atomic O adsorbed on hydroxylated monoclinic HfO2(-111), with 2.3 terminal OH, 2.3 bridging OH and 2.3 H2O per nm² (coverage 0.76 per nm²) was studied in ωB97M-V//r2SCAN+rVV10 (remark: not checked against measurements), where its electronic adsorption energy ΔE_ads, exothermic negative equals -2.31 eV and its ΔE_ads relative to ½ O₂(g) equals 0.36 eV.
An In atom (bonded to 5 O; 2.65 Å from the defect) at an O vacancy holding two H (charge 0; as two H on metals; the missing O was bonded to 1 Ga and 2 Zn; nearest metals Ga at 1.8 Å, Zn at 2.0 Å, Zn at 2.8 Å, In at 2.9 Å and Ga at 3.7 Å) in low-density non-crystalline InGaZnO₄ (mass density 4.75 g/cm³) was studied in r²SCAN (remark: such values missed their lab check, which had only other elements; a learned potential made the glass), where its ¹¹⁵In nuclear quadrupole coupling constant (C_Q) equals -155 MHz and its electric-field-gradient (EFG) asymmetry η equals 0.86.
Within PBEsol ΔSCF on r2SCAN+rVV10 geometries, a C atom (bonded to 2 O and C, and to N of the surface) of intact adsorbed acetic acid on bare AlN(10-10) (coverage 1.08 per nm²) (remark: not checked against measurements; at best metastable, as a reacted form is lower) is found to have a C 1s binding energy shift relative to C bonded to 2 O and C in gas-phase AcOH of -2.50 eV.
Within r2SCAN+rVV10, the reaction InMe3 → C3H8In* + H* (by C-H scission, with the H going to the surface's N; InMe3 = trimethylindium) on bare TiN(100) (1.16 nm² cell) is found to have a d_TS(H–N) of the bond formed in the reaction of 1.18 Å, a d_TS(C–H) of the bond cleaved in the reaction of 1.62 Å and a lower limit of the transition-state imaginary frequency of 703 1/cm.
Within r2SCAN+rVV10, the etch step (*N)3Si(NH2) + HF(g) + H2O(g) → (*N)3SiF + H2O(g) + NH3(g) (HF replacing NH2, with H2O as the proton's relay) on amorphous Si3N4 with 4.3 NH2 and 4.3 NH per nm² (at the Si that starts bonded to N at 1.73, N at 1.73, N at 1.79 and N at 1.79 Å, whose 1.73 Å bond breaks, 1.16 nm² cell) (remark: its edge-sharing tetrahedra may be unusually reactive; one patch of a glass that a learned potential made; one site of one small amorphous model; the surface is metastable, as it has a lower form) is found to have a change in zero-point energy from isolated reactants to isolated products of 0.04 eV.
the gas-phase dissociation BH2(SiMe3) → BH(SiMe3) + H was studied in B2GP-PLYP-D3(BJ)//ωB97X-D3(BJ) (remark: not checked against measurements), where its bond strength (BDE, 0 K) equals 4.20 eV.
Within GGA-PBEsol, (Ca, Nb)-codoped w-GaN with Ca on 4.17% and Nb on 2.08% of cation sites (stress-free, one quasi-random Ga45Ca2NbN48 cell, single domain) (remark: the same calculation in r2SCAN+rVV10 missed its lab check) is found to have a piezoelectric charge coefficient (d33) of 3.5 pm/V, a piezoelectric charge coefficient (d31) of -1.7 pm/V, a piezoelectric charge coefficient (d15) of -3.5 pm/V and a thin-film piezoelectric coefficient d33,f along c, substrate-clamped of 2.47 pm/V.
Within ωB97M-V//ωB97X-D3(BJ), gaseous GeF(dmamp) (name: (1-dimethylamino-2-methyl-2-propoxo)fluorogermanium) is found to have a Ge 4p weight in the hole orbital created by vertical ionization of 29 %, a Ge 4s weight in the hole orbital created by vertical ionization of 27 %, an O 2p weight in the hole orbital created by vertical ionization of 12 %, a F 2p weight in the hole orbital created by vertical ionization of 8 %, a N 2p weight in the hole orbital created by vertical ionization of 8 % and a C 2p weight in the hole orbital created by vertical ionization of 8 %.
Within HSE06+rVV10 on r2SCAN+rVV10 geometries, one Re atom on free-standing pristine monolayer 1T-SnS2 (remark: not checked against measurements) is found to have an E_b for penetration through the sheet, from the most stable site of 4.07 eV.
A C atom (bonded to H, O and 2 C) of intact adsorbed iPrOH on SiO₂ (amorphous, dried, strained and exposed Si, free OH: 1.4/nm²) (coverage 0.69 per nm²) was studied in HSE06 ΔSCF on r2SCAN+rVV10 geometries (remark: its lab check passed, but had no case like this; one small patch, and a learned potential made the glass; the surface is metastable, as it has a lower form; at best metastable, as a reacted form is lower), where its C 1s BE (vs. E_vac of the adsorbate-free surface, one-point calibration to experiment) equals 293.75 eV.
The reaction HfCl4 → HfCl3* + Cl* at a full inhibitor layer of CF3COOH (bound by CF3COOH → C2O2F3* + ½ H2; 6.1 per nm²) on bare Cu(111) (1.48 nm² cell, gas at 10 Pa) was studied in transition-state theory on r2SCAN+rVV10 (remark: not checked against measurements; the inhibitors move aside, over an unknown barrier; the top may be a constrained point on the way into the layer; with estimated vibrations), where its log10 of the first-order pre-exponential factor for reaction of the adsorbed species in s⁻¹ at 250 °C equals 12.7 and its base-10 logarithm of the unimolecular rate constant from the adsorbed state in s⁻¹ at 250 °C equals -3.4.
Within RPBE//rev-vdW-DF2, the reaction CH3OH* → CH2OH* + H* on Al/Ni-terminated NiAl(110) is found to have a reaction barrier measured from the adsorbed reactant of 1.61 eV and an apparent activation energy relative to the gas-phase reactant of 1.41 eV.